Computed values

| formula | case | method | remark | result |
|---|---|---|---|---|
| monoclinic (P21/c) HfO2 with Gd on 6.25% of the cation sites, Ti on 3.12% of the cation sites and compensating vacancies on 1.56% of the O sites | stress-free, one quasi-random Hf29Gd2TiO63 cell | r2SCAN+rVV10 | not checked against measurements | BH 188 GPa; isotropic aggregate shear modulus, (GV + GR)/2 97 GPa |
| a-InGaZnO4 (cooling rate 270 K/ps) | O atom (neighbours Zn at 1.89 Å (which has 4 O), Zn at 1.94 Å (4 O), Zn at 2.12 Å (5 O), In at 2.14 Å (5 O)), no defects, quench #4, broadening = 1 eV, energy calibrated to expt. ZnO peak | r2SCAN with half a core hole | not checked against measurements; a learned potential made the glass | oxygen K-edge photoabsorption cross section at peak 1 of 2 0.79 Mb; oxygen K-edge photoabsorption cross section at peak 2 of 2 1.11 Mb |
| aluminum and fluorine co-doped monoclinic HfO2 (P21/c) with cation-site and anion-site dopant fractions of 6.25% and 3.12% respectively | no applied stress, one SQS realization with cell contents Hf30Al2O62F2 | LDA | not checked against measurements | pseudocubic short-axis length 5.040 angstrom; bpc (apc ≤ bpc ≤ cpc) 5.099 angstrom; longest pseudocubic lattice constant 5.228 angstrom |
| I-loss channel forming InI2⁻ in DEA to gaseous InI3 | - | r2SCAN-D4//ωB97X-D3(BJ) | not checked against measurements | thermochemical onset at 0 K -0.68 eV |
| dried amorphous SiO2 substrate with exposed, strained silicon sites and 1.4 × 10¹⁴ free OH groups per cm² | surface O atom (bonded to Si, and to C of the adsorbate; 1.8 Å below the adsorbate-free surface's top heavy atom) beside reacted CoCp(CO)2 (inserted into a surface Si-O bond), surface coverage 0.69 nm⁻² | r2SCAN ΔSCF on r2SCAN+rVV10 geometries | its lab check passed, but had no case like this; one small patch, and a learned potential made the glass; the surface is metastable, as it has a lower form; other products may be lower | O 1s XPS binding energy referred to the vacuum level of the surface before adsorption and calibrated to a single measured peak 538.22 eV; O 1s CLS relative to the substrate component 0.06 eV; O 1s initial-state shift vs. the substrate line 0.69 eV; O 1s core-level shift from the substrate line (final-state part only) -0.63 eV |
| alpha-alumina | Al-site As, charge 0, atom: O with 3 Al at 1.85 to 1.98 Å and 1 As at 2.14 Å, 2.1 Å from the defect | r²SCAN | - | ground-state partial charge on oxygen from Bader analysis -1.56 e; Bader charge difference Δq of O (defective minus pristine crystal) 0.11 e |
| tetragonal (P42/nmc) HfO2 with Ba on 3.12% of the cation sites and compensating vacancies on 1.56% of the O sites | clamped to the polar phase's (111) plane at -2% biaxial strain, in its own lowest orientation, one quasi-random Hf31BaO63 cell | LDA | the same calculation in r2SCAN+rVV10 missed its lab check; the tetragonal cell is distorted, and is tetragonal only on average | orientationally averaged static dielectric constant, clamped cell 26.6; zero-frequency out-of-plane permittivity, strain-clamped, with the fourfold axis roughly 55° from the film normal 27.9; lowest principal low-frequency permittivity at constant strain, electronic plus ionic 20.5; second-largest principal static permittivity at constant strain 27.8; maximum principal value of the clamped static dielectric tensor (constant strain) 31.6 |
| bare Ir(111) | C atom (in C9H15Pt; bonded to 2 H and C, and to Ir of the surface) of the adsorbed product of the step Pt(MeCp)Me3 → C9H15Pt* + H* (Pt(MeCp)Me3 dissociates at a C-H bond of the ring's methyl), coverage 0.98 per nm² | PBEsol ΔSCF on r2SCAN+rVV10 geometries | its lab check passed, but had no case like this; the product may have lower forms | C 1s core-level binding energy relative to EF (calibrated against one experimental peak) 283.87 eV |